At the ωB97X-D3(BJ) level, the gas-phase ligand exchange Al(CH3)2Cl + SnCl4 → Al(CH3)Cl2 + Sn(CH3)Cl3 shows an Al–C bond distance (reacting bond, first reactant) of 1.94 Å, a BO_Mayer(Al–C) of the reacting bond in reactant 1 of 1.10, a Hirshfeld partial charge on the Al atom of the first reactant of 0.58 e, an internuclear distance of the reacting Sn–Cl bond in the second reactant of 2.28 Å, a Mayer's bond order for the reacting tin-chlorine bond in the second-listed reactant of 1.04 and a q_Hirshfeld(Sn) in reactant 2 of 0.56 e.
At the DD-PBE0 on r2SCAN+rVV10 geometries level, rutile TiO2 with 1 Dy for Ti and 1 F for O in 16 formula units (lowest arrangement found, stress-free, space group Cm) (remark: not checked against measurements; the rutile cell can't hold a distortion that may lower it; 4f levels left out) shows a calculated Eg of 3.23 eV.
At the RPBE//r2SCAN+rVV10 level, the ligand transfer F* + AlF(CH3)2 → CH3* + AlF2(CH3), which hands CH3 to a top Si atom (originally bonded to 3 O and 1 F) on α-cristobalite SiO2(101) at a surface fluorine density of 4.9 nm⁻² (1.63 nm^2 surface supercell) (remark: not checked against measurements) shows an adsorption energy E_ads prior to reaction, with negative values for exothermic adsorption of 0.04 eV, a reaction energy ΔE = E(separated products) − E(separated reactants) of -0.56 eV, an energy change from the separated reactants to the products as adsorbed, desorption not included of -0.57 eV and a desorption energy of the product molecule of 0.00 eV.
According to RPBE//rev-vdW-DF2, the reaction Hf(N(CH3)2)3(Cp)* + H* → Hf(N(CH3)2)3* + CpH* on Si-terminated HfSi(210) (axes b < c < a) (remark: the path may rise further; only an estimate, as no saddle converged) has an Ea relative to separately adsorbed reactants of 0.59 eV.
According to r2SCAN+rVV10, a single Bi adatom on uncoated NiAl(110) has a nearest-neighbor Ni distance at the saddle point of the minimum-barrier hop of 2.50 Å, a perpendicular height at the transition state for the most favourable hop, referenced to the clean surface's highest atom of 2.10 Å, a Bader partial charge at the lowest-barrier hop's transition state of -0.30 e and an unsigned Hirshfeld spin moment of the adatom in the transition state for the easiest hop of 0.00 μB.
According to HSE06 (relaxed in HSE06), chlorine interstitial (Cl_i) in amorphous Ga-Zn oxide with Ga:Zn = 2:1 (average over sites, Fermi energy at the conduction band bottom, with respect to ½Cl2) (remark: a learned potential made the glass; not checked against measurements) has a formation energy of the defect in the -1 charge state of -1.33 eV.
According to HISS, an N dangling bond (backed by two Si) near the interface of nitrided SiO2 on Si0.75Ge0.25(110) strained to Si (0.3 Å into the amorphous SiO2 from interface 2, total charge 0, reaction: N-H + H′2 → N-H′ + HH′) (remark: one path at one site in one model; the same calculation in HSE06 missed its lab check) has an initial-state energy EIS referenced to the isolated neutral passivated dangling bond and H2(g) of 0.31 eV, an energy of the transition state with respect to a lone neutral passivated site and a free H2 molecule of 3.67 eV and a relative energy of the final state (zero = neutral passivated site alone + H2 gas) of 0.31 eV.
At the DFT (r2SCAN) level, the point defect Sc_Nb in niobium nitride Nb2N (P-31m) (rich limits from the elemental reference phases or the onset of spontaneous vacancy formation, neglecting secondary compound phases) (remark: not checked against measurements) shows a Sc impurity formation energy in the Nb-rich limit, referenced to bulk Sc of -0.74 eV and a Sc impurity formation energy in the N-rich limit, referenced to bulk Sc of -2.32 eV.
At the r2SCAN+rVV10//rev-vdW-DF2 level, the elementary step HCOOH* → HCO* + OH* over Mo(110) in the presence of 1.8 preadsorbed CH2CHCHCH2 species per nm² (cell cross-section 1.12 nm^2) (remark: the same calculation in rev-vdW-DF2 missed its lab check on clean surfaces' barriers; the layer has a lower arrangement that the search missed) shows a barrier height from the adsorbed reactant to the transition state of 0.22 eV, an Ea of the reverse step, with the products adsorbed apart as the reference of 1.91 eV and a coverage-induced shift of the transition-state energy from its clean-surface value, both relative to the gas phase of 0.01 eV.
According to DFT (r2SCAN), a Zn atom (bonded to 3 O; to 4 O without the defect; 3.58 Å from the defect) at an O vacancy holding one H (charge -1; as H on metal; the missing O was bonded to 1 Ga and 3 Zn; nearest metals Zn at 1.6 Å, Zn at 2.2 Å, Zn at 2.2 Å, Ga at 2.3 Å and Zn at 3.3 Å) in amorphous gallium zinc oxide with an atomic Ga:Zn ratio of 1:5 (remark: not checked against measurements; a learned potential made the glass; it may ionize in a larger cell; metals trap two of the electrons, and in HSE06 such forms are almost never as stable as charge +1; without the cell's charged background, about 0.2 eV higher per unit of positive charge; with the core hole its sign may differ) has an initial-state Zn 1s core-level binding energy shift relative to the Zn average in the defect-free film of 0.55 eV and an initial-state Zn 1s core-level shift (CLS) from the same atom's binding energy in the pristine structure of -0.25 eV.
According to r2SCAN+rVV10, polar orthorhombic (Pca21) HfO2 with Y on 6.25% of the cation sites and H on 3.12% of the anion sites (stress-free, one quasi-random Hf30Y2O62H2 cell) (remark: not checked against measurements) has a unit-cell parameter a of 5.240 Å, a unit-cell edge b of 5.032 Å and a c-axis lattice parameter of 5.065 Å.
According to HSE06-D3(BJ)//r2SCAN+rVV10 with a ωB97M-V cluster correction, the etch step (*Ge)3GeI + I2(g) → (*Ge)2GeI2 + *GeI (I2 breaking the Ge-Ge back bond) on (111) surface of germanium with one H atop every top-layer Ge atom (1.25 nm^2 surface supercell) (remark: r2SCAN+rVV10 missed its lab check on barriers; a lower path may exist; other bonds change too) has an activation barrier relative to the adsorbed state of 2.06 eV, a transition-state energy relative to the separated reactants of 1.70 eV and an Ea,overall (largest rise from any state to a later one) of 2.06 eV.
At the DFT-PBEsol level, the band of the N-H stretch of hydrogen-bonded NH bonded to two Si (one mode per cell) at the reacting site after the step N-H* + SiPh(OMe)3 → N-SiPh(OMe)2* + MeOH on β-Si3N4(0001) with 6.0 NH2 and 6.0 NH per nm² (1.5 nm² cell) (remark: not checked against measurements; the product may have lower forms) shows an infrared band strength per cell for out-of-plane polarisation of 91 km/mol.
At the r2SCAN-D4/SMD//B3LYP-D4 level, aqueous acid attack by H3O⁺ on cluster-modeled low-k organosilicate (Si(OH)3-CH3) with hydrolytic Si-C bond rupture (1 further explicit water, etchant at 1 mol/L, dissociative path) (remark: this method missed its lab check; no saddle was found, so a constrained structure stands in for it; with so few waters the separated reactants lie too high, so the etchant seems too reactive) shows a ΔG(25 °C) for separated reactants → TS3 (H transfer accompanying Si–O formation) of 145.5 kJ/mol.
According to ωB97X-D3(BJ), the reactant complex of the gas-phase protolysis TaCl5 + PH3 → Ta(PH2)Cl4 + HCl (singlet) has a H–Cl distance (bond formed in the reaction) of 3.25 Å and a Mayer bond order of the H–Cl bond formed in the reaction of 0.00.
According to r2SCAN+rVV10, the etch step (*NH)2(*O)Si(OH) + H2O(g) + H2O(g) → (*NH)(*O)Si(OH)2 + *NH2 + H2O(g) (H2O breaking the Si-N back bond, with a second H2O as the proton's relay) on amorphous Si2N2O with NH2, OH and NH surface densities of 1.7, 3.4 and 3.4 nm⁻², respectively (site: Si, initial bonds: O 1.62 Å, O 1.66 Å, N 1.70 Å, N 1.73 Å, bond broken: 1.73 Å, cell area: 1.18 nm²) (remark: not checked against measurements; one patch of a glass that a learned potential made; one site of one small amorphous model; the surface is metastable, as it has a lower form) has a total adsorption energy of the two co-adsorbed reactants (negative for exothermic adsorption) of -1.48 eV and a reaction energy from separated reactants to separated products at the most favorable site found of -1.04 eV.
According to r2SCAN ΔSCF on r2SCAN+rVV10 geometries, a Cl atom (in Cl2Ti; bonded to Ti, and to 2 Ta of the surface; one of 2 alike) of the adsorbed product of the step TiCl3* → TiCl2* + Cl* (earlier: TiCl4 dissociates at its bond to Cl) on bare Ta(110) slab (adsorbate coverage of 0.81 per nm²) (remark: not checked against measurements; may be in another magnetic state; the product may have lower forms) has a Cl 2p3/2 binding energy shift relative to Cl bonded to Ti in gas-phase TiCl4 (work function of the adsorbate-free surface added) of -1.44 eV, a Cl 2p3/2 BE shift, initial-state part (adsorbate-free surface WF added, reference: Cl bonded to Ti in gas-phase TiCl4) of 1.03 eV and a Cl 2p3/2 BE shift due to final-state effects, referenced to Cl bound to Ti in TiCl4 vapor (WF of the adsorbate-free surface added to the BE) of -2.47 eV.
According to r2SCAN+rVV10, an O atom (bonded to H and C, and to In of the surface) of intact adsorbed iPrOH on bare InP(110) (coverage 0.68 per nm²) has an internuclear distance of the oxygen-hydrogen bond of 0.98 Å, an internuclear distance of the oxygen-carbon bond of 1.46 Å, an O(adsorbate)-In(surface) bond distance of 2.31 Å and a height along the surface normal, measured from the adsorbate-free slab's topmost heavy atom of 1.0 Å.
At the HISS level, the (O_i + H_i) complex in zincblende Si0.5Ge0.5 (F-43m) (chemically ordered alloy, total spin moment of 1 μ_B in the 0 charge state and 0 μ_B in the -1 charge state) (remark: one charge is never the lowest (negative U)) shows a mass-weighted structural difference ΔQ = (Σ mi ΔR_i²)^½ between charge states 0 and -1 of 3.89 amu^½ Å and a maximum displacement of any atom between the q = 0 and q = -1 geometries of 0.37 Å.
At the DFT (r2SCAN) level, Si on Ga's site next to Si on Ga's site in zinc-blende GaP (F-43m) (charge +1, C2v symmetry, local vibrational mode: the highest of 6, shared by the defect's Si and Si) (remark: a nearby empty level may soften the modes too much) shows an ω_harm of 450 1/cm, a harmonic wavenumber for a supercell of 64 lattice sites with single-k-point sampling of 438 1/cm and a mode wavenumber in the harmonic approximation when both Si atoms in the defect are ³⁰Si rather than ²⁸Si of 443 1/cm.
According to PBE0-D3(BJ)/SMD//B3LYP-D4 with 12 explicit outer waters, the aqueous equilibrium [Al(H2O)6]³⁺ + C8H4O4²⁻ ⇌ [Al(C8H4O4)(H2O)4]⁺ + 2 H2O (ligand, in any protonation state: phthalate) (remark: the same calculation in ωB97M-V/SMD missed its lab check; the method's mean absolute error on like measurements is 3.3 log units) has a log10 of the association constant at 25 °C of 6.9.
At the ωB97M-V/SMD//B3LYP-D4 level, aqueous cleavage of the Hf-O bond in Hf(OH)3-OZr(OH)3 (cluster model of doped or mixed HfO2) by H2O2 with its O-O bond intact (plus 3 explicit H2O, etchant conc. 1 M, route beginning with attachment of the incoming group to the metal) (remark: this method missed its lab check; includes the metal's uptake of water; the metal may hold too few waters; forms with a further bridge, which can be much lower, were left out) shows a G_rel of TS4 (Hf-O scission, H transfer, T = 25 °C, isolated reactants as zero) of -56.1 kJ/mol and a ΔG(separated reactants → product complex) at 25 °C of -76.8 kJ/mol.
According to TASK on r2SCAN+rVV10 geometries, a ferroelectric Pca2_1 HfO2(001) film sandwiched between Nb(110) electrodes under short-circuit conditions (body-centred cubic Nb strained onto a film of 8 cation planes, atomically abrupt contacts, single-domain state, zero of polarisation at cubic fluorite) (remark: the same calculation in r2SCAN+rVV10 missed its lab check; includes any change in the interface's bonding) has a change in the interfacial barrier EC − EF on ferroelectric switching (P away from minus toward the electrode) of -0.49 eV.
According to PBEsol ΔSCF on r2SCAN+rVV10 geometries, a C atom (bonded to 3 H and Al; C-Al 1.97 Å; one of 2 alike) of intact adsorbed AlMe3 on F-covered Si(100)-p(2×1) with all dimers doubly occupied (one F per dimer Si) (adsorbate coverage of 0.85 per nm²) (remark: its lab check passed, but had no case like this; at best metastable, as a reacted form is lower) has a C 1s core-level binding energy (CLBE, from the surface's pre-adsorption vacuum level, aligned to one measured peak) of 288.25 eV.
At the LAK on r2SCAN geometries level, an O atom (bonded to 1 In and 3 Zn; to 1 In and 2 Zn without the defect; 2.77 Å from the defect) at an O vacancy holding one H (charge -1; as H on metal; the missing O was bonded to 1 In and 3 Zn; nearest metals Zn at 1.9 Å, Zn at 2.1 Å, Zn at 2.1 Å, In at 2.2 Å and Zn at 3.1 Å) in amorphous indium zinc oxide with an atomic In:Zn ratio of 1:3 (remark: such values missed their lab check; a learned potential made the glass; it may ionize in a larger cell; metals trap two of the electrons, and in HSE06 such forms are almost never as stable as charge +1) shows a NQCC C_Q for ¹⁷O of 2.41 MHz.
According to r2SCAN on r2SCAN+rVV10 geometries, 2H-MoSe2 (space group P63/mmc) with Sb replacing 2.08% of the Se atoms (6.7×10²⁰ cm⁻³) (neutral dopants periodically arranged in the layered bulk, cell fixed to the undoped r2SCAN+rVV10 one, spin-orbit interaction omitted) (remark: the same calculation in HSE06 missed its lab check) has a calculated Eg(charged) − Eg(neutral) for the undoped host with as many holes in jellium of 0.009 eV.
According to DFT (r2SCAN), an In atom (neighbours O at 2.05, 2.11, 2.13 and 2.22 Å; nearest metal Ga at 3.11 Å; 2.06 Å from the defect) at an O vacancy with one H 2.4 Å away (charge 0; as H on metal; the missing O was bonded to 2 In, 1 Ga and 1 Zn; the metals nearest to the vacant site are In at 2.0 Å, In at 2.1 Å, Ga at 2.2 Å, Zn at 2.5 Å and Zn at 3.6 Å) in non-crystalline In–Ga–Zn oxide with [In]:[Ga]:[Zn] = 1:3:2 (remark: not checked against measurements; a learned potential made the glass; this method's Ga and In couplings were 30 to 70% too small in two measured radicals; the isotropic part lacks core polarization; this form is never the stable one in HSE06) has a Fermi contact term for ¹¹⁵In of 746 MHz, a ¹¹⁵In hyperfine coupling tensor principal component (smallest in magnitude) of 720 MHz, a ¹¹⁵In A-tensor principal value (middle by absolute value) of 721 MHz and a ¹¹⁵In hyperfine coupling tensor principal component (largest in magnitude) of 797 MHz.
At the HSE06 on r2SCAN geometries level, an O atom (bonded to 3 In; 3.04 Å from the defect) at an O vacancy with one H 4.0 Å away (charge -1; as H on metal; the missing O was bonded to 4 In; the metals nearest to the vacant site are In at 1.7 Å, In at 1.9 Å, In at 2.0 Å, Zn at 3.7 Å and Ga at 3.8 Å) in amorphous In-Ga-Zn oxide (In:Ga:Zn = 4:1:1) (remark: such values missed their lab check; a learned potential made the glass; metals trap two of the electrons, and in HSE06 such forms are almost never as stable as charge +1) shows a NQCC C_Q for ¹⁷O of 5.94 MHz.
At the r2SCAN-D4/SMD//B3LYP-D4 level, the aqueous cleavage of the Ge-Si bond of Ge(OH)-Si at a corner of a ten-atom cage cut from silicon and capped with H, as on a (111) face, with Si elsewhere (a cluster model of SiGe) by OH⁻ (with 3 extra explicit water molecules and 1 M etchant, via an associative route) (remark: this method missed its lab check) shows a Gibbs free energy of the reactant complex relative to the separated reactants at 25 °C of -2.1 kJ/mol, a ΔG‡(TS1) vs. separated reactants (Ge–O formation, 25 °C) of 57.8 kJ/mol, a free-energy difference at 25 °C (first intermediate, an adduct, minus separated reactants) of 52.4 kJ/mol, a Gibbs free energy of the second intermediate (bond cleaved, new group on the central atom) relative to the separated reactants at 25 °C of 67.6 kJ/mol, a free energy of the H-transfer transition state TS3 relative to the isolated reactants at 25 °C of 80.7 kJ/mol and a ΔG(separated reactants → product complex) at 25 °C of 9.1 kJ/mol.
At the PBEsol on HSE06 geometries level, N on O's site next to Sr on La's site in hexagonal La2O3 (P-3m1) (charge +3, spin 1/2, on the O site with 4 La at a mean 2.39 Å, about C1 symmetry, nucleus: La with 6 O at 2.36 to 2.60 Å and 1 N at 2.68 Å, 2.68 Å from the atom with the most spin, mean of 2 alike) (remark: the isotropic part lacks core polarization) shows an isotropic hyperfine constant a_iso of ¹³⁹La of -10.2 MHz and a b(¹³⁹La) (A∥ = a_iso + 2b) of 1.29 MHz.
According to binary-encounter-Bethe (BEB) theory on G0W0 levels//ωB97X-D3(BJ), gaseous NbF (name: niobium monofluoride) (remark: not checked against measurements) has a 50 eV total electron ionisation (EI) cross-section of 7.57 Å², a 70 eV total electron ionisation (EI) cross-section of 7.76 Å², a 100 eV total electron ionisation (EI) cross-section of 7.49 Å², a 200 eV total electron ionisation (EI) cross-section of 6.00 Å², a 500 eV total electron ionisation (EI) cross-section of 3.60 Å² and a 1000 eV total electron ionisation (EI) cross-section of 2.20 Å².
According to B3LYP-D4/C-PCM, the intermediate in the aqueous cleavage of the Si-O bond of Si(CH3)3-OH (a cluster model of a low-k organosilicate) by water (helped by H3PO4) (3 further explicit waters, etchant at 1 mol/L, associative path; at this point: adduct) has an internuclear distance of the scissile Si–O bond to the leaving group of 2.114 Å.